Simulation summary

crystal & case & method & remark & transition level above valence band of ZnO (+2/0) [eV] \\
\hline
Sn on Zn's site near the interface of amorphous Al2O3 on ZnO(11-20) & 2.3 Å from interface 1 on the ZnO side & r²SCAN & one site in one model; one charge is only metastable; the same calculation in HSE06 missed its lab check & 1.58 \\